* La2Te3 (Pnma, no. 62): r²SCAN+rVV10 dNN(La–Te) 3.22 Å
* Mg3Pd2Pt2 (C2/m, no. 12): r2SCAN density of states at the Fermi level with spin-orbit coupling 0.39 per eV per atom
* Ba2SrUO6 (P21/c, no. 14): r2SCAN electron density-of-states effective mass 34 m0, Nc at 300 K 5e+21 cm^-3, energy offset of the second conduction band from the first 0.00 eV, hole effective mass 3.4 m0, m*_DOS,h 7.5 m0, effective density of states for holes at T = 300 K 5.1e+20 cm^-3
* SrCaCuGe2Si (Fmmm, no. 69): r2SCAN interband ε2 averaged over 800–2500 nm 14
* C4H4N2NiO10V4 (Cmcm, no. 63): r²SCAN+rVV10 magnetic moment at the Ni site 1.57 μB, magnetic moment at the V site 0.44 μB
* NaSr3SbO6 (R-3c): r2SCAN shear modulus μ 57.5 GPa, Young modulus 144 GPa, Poisson's ratio ν 0.26, ρ 5.23 g cm⁻³, bulk modulus 98.9 GPa, AU 0.07
* RbK3Na2As2 (P3m1): r²SCAN+rVV10 convex hull distance ΔE_hull 3 meV/atom, cohesive energy per atom 2.00 eV/atom, ρ 2.54 g cm⁻³
* CaPt4In6 (P-6m2, no. 187): r2SCAN resistivity × MFP, worst axis 21.0 ×10⁻¹⁶ Ω m²
* K3NaPu2O9 (P-3m1, no. 164): r²SCAN+U magnetic moment per atom 0.00 μB per atom
* Sr2AcUO6 (P21/c, no. 14): r²SCAN+U electron density-of-states effective mass 3.1 m0, Nc at 300 K 1.4e+20 cm^-3, energy separation to the next conduction band of the same spin 0.00 eV, energy offset to the CBM of the other spin channel 0.17 eV, m*_DOS,h 27 m0, effective density of states for holes at T = 300 K 3.5e+21 cm^-3
* Rh3TlSnS2 (R-3m, no. 166): r²SCAN shifted to the HSE06 gap RI (long-wavelength limit) 5.67, ε∞ 32.1, index of refraction at 589 nm 2.84, birefringence in the long-wavelength limit 1.497, birefringence Δn at 589 nm 1.025, threshold energy for direct absorption of 1 per micrometer 0.47 eV
* K2NaVF6 (R-3m, no. 166): r²SCAN + spin-orbit coupling mL(V) with spins along the c direction -0.024 μB, local orbital moment on V for spin quantisation along the a axis -0.039 μB